DFT results

Formula & Symmetry & System & Functional & Remark & Result \\
\hline
Ba$_{3}$Ti$_{2}$O$_{7}$ & Fmm2, #42 & - & r2SCAN with HSE06 band edges & only lower bounds & p-type pinning energy E$_{pin}$(p) − E$_{VBM}$ 1.18 eV; n-type Fermi-level limit below the conduction band edge -0.81 eV \\
MgZn2Te3 & Cc & Te vacancy, site 4a at 0.37 0.24 0.63 & DD-RSH-CAM & further charges may be stable & (2+/0) level relative to the valence band maximum 1.42 eV; (2+/0) level's depth below the conduction band minimum 1.70 eV \\
orthorhombic PbZrO$_{3}$ & - & interstitial Pb ($\mathrm{Pb_{i}}$), growth conditions most conducive to defect formation & r2SCAN with HSE06 band edges & - & formation energy ΔE$_{f}$ with the Fermi level at the center of the bandgap 4.05 eV \\
3R-WS2 & R3m & F on S's site, site 3a at 0 0 0.42, in the growth that favours it most & r2SCAN+rVV10 with HSE06 band edges & - & formation energy ΔE$_{f}$ with the Fermi level at the center of the bandgap 1.82 eV \\
rutile GeO$_{2}$ & - & Ge-site As ($\mathrm{As_{Ge}}$) & DFT (r2SCAN) & - & metastable (0/1-) level relative to the valence band maximum 2.59 eV \\
TiSSe & P$\bar{3}$m1, #164 & chemically disordered alloy & r2SCAN+rVV10 & - & average Ti–S nearest-neighbor distance 2.42 angstrom; average Ti–Se nearest-neighbor distance 2.55 angstrom \\
ZnO2 & Pa-3 & Cl on O's site & r2SCAN with HSE06 band edges & - & PL FWHM (300 K, electron capture, initial charge 0) 0.70 eV \\
CaGa2 & P63/mmc & - & DFT (r2SCAN) & - & V/N 21.0 Å^3/atom \\